| crystal | symmetry | system | functional | remark | result |
|---|---|---|---|---|---|
| tetragonal RhAg2In | P4/mmm | neutral In antisite on the Rh site, 32-atom cell, μ_i = μ_i(pure element) | PET-OMAD-S (machine-learned potential) | - | formation energy 1.14 eV |
| tetragonal BaIr2Sn2 (101) surface | I4/mmm | d_slab = 12.5 Å | GGA-PBEsol | - | work function 3.81 eV |
| Ti2Zn5Si | Pbam | - | rev-vdW-DF2 | doubtful: it includes the strain energy of another functional's geometry | formation energy -0.30 eV/atom |
| rhombohedral SrMg4AgZn2 | R-3m | In at the Ag position, 1-in-4 replacement | GGA-PBEsol | - | substitution energy 0.28 eV |
| orthorhombic Na3POS3 | Cmc2_1 | N at the O position, 1-in-4 replacement | HSE | - | calculated widest gap near the Fermi level 1.908 eV; calculated gap between filled and empty levels 1.908 eV; net spin moment of the cell 1 μB; largest spin moment on one atom 0.506 μB |
| orthorhombic Ge3O4 (010) surface | Pbam | d_slab = 20.9 Å | HSE | - | electron affinity 3.58 eV |
| trigonal Mg2Cd4Se5Te | P3m1 | Be at the Mg position (next to 3 Se and 1 Te), 1-in-8 replacement | r²SCAN | - | lattice constant a 4.325 Å; lattice constant c 21.20 Å; mean distance from the doped site to its 4 nearest neighbours 2.407 Å; change in volume per atom -1.528 % |
| orthorhombic EuI2 (010) surface | Pbca | d_slab = 14.8 Å | GGA-PBEsol | - | largest spin moment on one atom 6.938 μB |
| tetragonal RhPt2 (001) surface | I4_1/amd | d_slab = 5.8 Å | r²SCAN | - | mean distance to the nearest neighbour 2.709 Å; distance between the film's outermost nuclei 3.769 Å; shortest distance between two atoms 2.708 Å |
| Ni3CN | Cmcm | - | BEEF-vdW | - | density of states within about 0.4 eV of the Fermi level 0.620 states/eV per atom |
| NbWS4 | P2/m | - | RPA@r2SCAN | - | energy of mixing from NbS2 and WS2 in the R-3m structure 7.863 meV/atom |
| KNaPH | P3m1 | (11-20) surface, 12.4 Å film | DFT-LDA | doubtful: it includes the strain energy of another functional's geometry | surface energy 0.40 J/m2 |
| monoclinic SrAl4O7 | C2/c | Mn at the Al position (site 1 of 2), 1-in-8 replacement | r²SCAN | - | substitution energy 3.80 eV |
| trigonal ordered Rb0.5Na0.5PbAs (11-20) surface | P3m1 | d_slab = 4.3 Å | MS1 | - | electron affinity 1.98 eV |
| YNi2Zn | Pmma | (001) surface, 13.0 Å film | GGA-PBEsol | - | work function 3.57 eV |
| monoclinic Mn3Ir2Se8 | C2/m | - | HSE | not the ground state | magnetic moment 0.85 μB/atom |